Crystal & Symmetry & Case & Theory & Remark & WF [eV] \\
\hline
TaNbN2 & P-6m2 & (11-20) surface, 4.4 Å film & DFT-LDA & - & 3.9 \\
AgCuSn intermetallic & - & (001)-oriented film, approximately 13 Å thick, with Au on the outermost Sn sites & r²SCAN+D3(BJ) & doubtful & 4.4 \\
Ta$_2$CSe & #187 & (11$\bar{2}$0)-oriented surface, t$_{film}$ = 4.8 Å & GGA-PBE & - & 4.0 \\
ordered Ta$_{0.5}$Nb$_{0.5}$Sb & #44 & (100)-oriented surface, t$_{film}$ = 5.5 Å & GGA-PBEsol & - & 4.4 \\
rock-salt LuN & - & (001)-oriented surface, t$_{film}$ = 7.0 Å & GGA-PBEsol & - & 3.1 \\
FePd intermetallic & #166 & (11$\bar{2}$0)-oriented surface, t$_{film}$ = 8.0 Å & DFT-LDA & - & 4.6 \\
ThCr2Si2-type Pd$_2$BaAs$_2$ & - & (100)-oriented surface, t$_{film}$ = 9.0 Å & GGA-PBE & - & 3.7 \\
AlSnN2Br & - & (100) film, about 7 Å thick (on the ordered crystal's own axes), with Cl for the outermost Br & GGA-PBE & - & 5.3 \\